HSE06 ΔSCF on r²SCAN+rVV10 geometries run on clean Cu2O(111) slab, surface Cu atom (bonded to 2 H and O, and to C of the adsorbate; 0.6 Å below the adsorbate-free surface's top heavy atom) beside reacted AlMe2(OiPr) (split into C4H10AlO (on Cu and O) and CH3 (on O)), at a coverage of 0.81/nm² (remark: its lab check passed, but had no case like this; another termination may be more stable; the surface is metastable, as it has a lower form; includes a rearrangement of the slab; its calibration, in a metal, may not carry over; other products may be lower; less sure for a transition metal in a compound) finished: EB(Cu 2p3/2) (adsorbate-free surface E_vac = 0, calibrated to one experimental line) = 938.22 eV
r²SCAN on r²SCAN+rVV10 geometries run on Pca2_1 Hf0.5Zr0.5O2 (101) slab in vacuum (4 cation layers), [001] polar axis, Hf and Zr on alternating atomic planes, pristine surfaces (remark: not checked against measurements; it may have no barrier to the lower form; only metastable) finished: electron potential energy in vacuum outside the positive polar surface minus that outside the negative one = -0.95 eV
rev-vdW-DF2 run on pristine (111) facet of Au, ordered monolayer of the thiol C6H5F9S (R-SH → RS* + ½ H2, R = 1H,1H,2H,2H-perfluorohexyl), packing density 2.75 molecules/nm², 1 per supercell (remark: without the metal adatoms that real thiolates bind; without the herringbone reconstruction) finished: number of gauche torsions along the tails, Ng = 0 per cell, average number of bonds anchoring the adsorbate to the surface = 2 per molecule, mean d(S_mol–Au_surf) = 2.47 angstrom
r²SCAN on HSE06 geometries run on Si, pair made of interstitial chromium and substitutional indium, charge +1, spin 2, about Cs symmetry, nucleus: Cr with 9 Si at 2.52 to 2.85 Å and 1 In at 2.61 Å, part of the defect and with the most spin (remark: transition-metal guests' couplings missed their lab check; the orbital term is left out, and may be large; in a test radical the isotropic part was over 25% off the all-electron value) finished: Fermi contact hyperfine coupling of ⁵³Cr = 6.23 MHz, ⁵³Cr dipolar hyperfine coupling A_dip (A∥ = A_iso + 2A_dip) = -2.09 MHz
binary-encounter-Bethe (BEB) theory on G0W0 levels//ωB97X-D3(BJ) run on gaseous ReO2(OMe), name: methoxodioxorhenium (remark: not checked against measurements) finished: total electron-impact ionization cross section at 10 eV = 0.139 Å², total electron-impact ionization cross section at 12 eV = 0.446 Å², total electron-impact ionization cross section at 15 eV = 1.52 Å², total electron-impact ionization cross section at 20 eV = 4.03 Å², total electron-impact ionization cross section at 30 eV = 7.83 Å², total electron-impact ionization cross section at 50 eV = 11.3 Å²
RPBE on rescaled rev-vdW-DF2 geometries run on Cl out-diffusion at the Al/Rh-terminated RhAl(110) surface, Cl coverage 1.3 nm⁻², outward, lowest-energy site at 2.15–4.3 Å depth → lowest-energy surface site (remark: not checked against measurements; the saddle leads to a state with a displaced host atom; not the effective barrier, as the route passes a lower minimum that would trap the atom) finished: ETS − EIS without zero-point energy = 0.02 eV
r²SCAN on HSE06 geometries run on monoclinic ZrO2 [P21/c], Nb on Zr's site next to a vacancy of O, charge -2, spin 1/2, on the O site with 4 Zr at a mean 2.21 Å, about C1 symmetry, nucleus: Zr with 7 O at 2.05 to 2.28 Å, 3.47 Å from the atom with the most spin (remark: not checked against measurements) finished: quadrupolar coupling constant of ⁹¹Zr = -17.4 MHz
harmonic transition-state theory on RPBE//rev-vdW-DF2 run on reaction Ir(Me-amd)(CO)2* → Ir(Me-amd)(CO)* + CO* on Ir(111) precovered with 5.6 CO per nm², 1.61 nm² cell, Me-amd: N,N'-dimethylacetamidinate (remark: the barrier may be too high, as the path starts above the reactants' lowest state; may be too fast, as any rise to the separated fragments isn't counted) finished: log10 of the unblocked reaction probability per gas-surface encounter at 300 °C (no blocking by the layer) = -13.7
r²SCAN on HSE06 geometries run on gallium nitride GaN, pair made of substitutional zinc on the gallium site and substitutional scandium on the gallium site, charge 0, spin 1/2, about Cs symmetry, nucleus: Ga with 4 N at 1.94 to 1.95 Å, 4.43 Å from the atom with the most spin, mean of 2 alike finished: atomic spin population (Voronoi partitioning) = 0.000 electrons
r²SCAN+rVV10 run on Ge(110), with one H on each top Ge atom, after replacing 6.6 H per nm² by Br, 1.36 nm² cell finished: mean QTAIM (Bader) atomic charge in the starting surface, surface Ge subsequently bonded to 1 added Br = 0.31 e, ⟨q_Bader⟩ after modification, surface Ge coordinated by 1 added Br = 0.39 e, initial mean bond distance to back-bonded Ge neighbours, intact bonds, for surface Ge that takes up 1 added Br = 2.433 angstrom, final mean length of surviving Ge–Ge back bonds at surface Ge coordinated by 1 added Br = 2.426 angstrom
DFT-LDA run on polar orthorhombic (Pca21) ZrO2 with N on 3.12% of the anion sites and H on 3.12% of the anion sites, stress-free, Zr32O60N2H2 cell, uniform polarization reversal with oxygen crossing the cation planes, through Pbcm (remark: the same calculation in r2SCAN+rVV10 missed its lab check; real films switch at far lower fields) finished: intrinsic coercive field from the maximum slope of the switching path, forward = 16.2 MV/cm, ideal coercive field from the steepest point of the switching energy profile, backward = 15.8 MV/cm
r²SCAN+rVV10 run on AlOF in amorphous form, ligand transfer F* + HBr → Br* + HF, which hands Br to a top Al atom (originally bonded to 4 F and 2 O), A = 1.39 nm² per surface cell (remark: one site of one small amorphous model; the starting site has a lower form) finished: bond length of the newly formed Br–Al bond in the product state = 2.75 angstrom